First-principles data

* NbW (Fd3̄m): r²SCAN+D3(BJ) density of electronic states g(E) within roughly 0.2 eV on either side of the Fermi level 0.629 states/eV per atom, ⟨vF⟩ 7.497 10⁵ m/s, polarization-averaged intraband plasma energy 8.101 eV, ρ × λ (directional average) 6.772 10⁻¹⁶ Ω m², energy difference ΔE with respect to the Cmmm phase -21.38 meV per atom
* CuGaIrPd (F4̄3m): HSEsol+SOC density of electronic states g(E) within roughly 0.2 eV on either side of the Fermi level 0.250 states/eV per atom, ⟨vF⟩ 7.338 10⁵ m/s
* In₂N₇Sc₂Y₃ (R3m): GGA-PBEsol (remark: doubtful) ⟨ε∞⟩ 9.649, average lattice thermal conductivity at room temperature 7.886 W/(m K), κ_lat ⊥ c at room temperature 8.871 W/(m K), c-axis component of the lattice thermal conductivity tensor at room temperature 5.917 W/(m K), isotropic average of the lattice thermal conductivity tensor at room temperature in the absence of isotopic disorder 7.889 W/(m K), long-wavelength refractive index n∞ averaged over polarisation directions 3.106
* CuLi₂Ni₅ (I4/mmm): HSE (remark: doubtful) volume per atom 12 Å^3/atom
* Cs2CdGeS4 (I-4): SCAN E_f -1.0 eV atom⁻¹
* AsMg₂PSr (P3m1), SL with (m, n) = (1, 1): r²SCAN volume per atom 24 Å^3/atom
* Cd₄S₅Sn (I4/mmm): HSE density of electronic states g(E) within roughly 0.2 eV on either side of the Fermi level 0.067 states/eV per atom
* GaAl2P2Sb (Imm2): evGW0@r²SCAN computed bandgap 1.7 eV
* Cl₆KPb₂Tl (R3), +3% (101̄0) biaxial strain: r²SCAN lowest ω_opt(Γ) (< 0 if imaginary) 37.56 cm-1, ⟨ε∞⟩ 3.474, long-wavelength refractive index n∞ averaged over polarisation directions 1.864
* Mg2HfZr3In6 (I4mm), at 4.5 GPa: r²SCAN lowest ω_opt(Γ) (< 0 if imaginary) 55.31 cm-1
* Ag₂AlGaSc₂ (Amm2): optPBE-vdW volume per atom 19 Å^3/atom
* AgAuInSn (I4̄m2): RPA@r²SCAN E_f 0.0 eV atom⁻¹